Ti3GaO (Cmcm)
functional: DFT-r2SCAN
magnetic moment: 0.00 μB/atom